Q: What does PET-MAD-S 1.6 (machine-learned potential) give for GaAuBi$_2$ (space group R3m, #160) (at 6 GPa)?
A: The cell volume per atom is 28.8 Å³/atom.